Computed values

Formula & Space group & System & Functional & Result \\
\hline
manganese aluminum germanide Mn$_6$AlGe & C2/m & (112)-oriented surface & r²SCAN & workfunction 4.3 eV \\
Ag2Ga2SeS3 & C2 & Cr on Ga's site & r²SCAN, against HSE06's band edges & donor level below the CBM 1.34 eV; acceptor transition level relative to the valence band maximum 1.57 eV; min(E$_T$ − E$_V$, E$_C$ − E$_T$) for the deepest defect level 0.69 eV; peak emission energy E$_{em}$ of the defect 1.01 eV; classical barrier for nonradiative carrier capture 0.77 eV \\